Simulation summary

Within DFT (LDA), the (111) surface of Ni (Fm-3m) (8.1 Å film) is found to have a workfunction of 5.14 eV. In the lab, it shows a work function of 5.24 eV (single crystal, (111) face, recommended from several methods).

Within MS2, B4N3P (010) (No. 8) (4.1 Å thick film) is found to have an EA of 4.30 eV.

A Cd substitutional on Ga (Cd_Ga) (site 3 of 4) in gallium aluminum arsenide (Ga2AlAs3) (No. 156) (substitution level 1/12) was studied in DFT-PBE, where its a-axis lattice constant equals 4.063 Å, its unit-cell edge length c equals 20.20 Å, its avg. dopant–NN distance (4 neighbors) equals 2.616 Å and its change in average atomic volume equals 0.954 %.

A Sn substitutional on In (Sn_In) in Al2AsInP2 (No. 156) (substitution level 1/4) was studied in DFT-HSE06 (remark: doubtful), where its total spin moment per cell equals 0.500 μB and its maximum local spin moment equals 0.016 μB.

Within DFT-PBEsol, intermetallic Cu3Zn (110) (No. 47) (8.4 Å thick film) is found to have a workfunction of 4.92 eV.

intermetallic Al2MnCu (110) (No. 123) (4.0 Å thick film) was studied in optB88-vdW, where its magnetic moment equals 0.80 Bohr magnetons per atom.

hcp Ru (0001) (No. 194) (6.4 Å thick film) was studied in RPBE, where its workfunction equals 4.78 eV. When the (0001) surface of Ru (P63/mmc) is measured, the work function is 5.4 eV (hcp, single crystal, (0001) face).

Within DFT-PBEsol, a Pb substitutional on Sn (Pb_Sn) (site 1 of 2) in intermetallic Ni2CuSn (No. 38) (substitution level 1/8) is found to have a DOS within ~0.4 eV of EF of 0.626 states/eV per atom.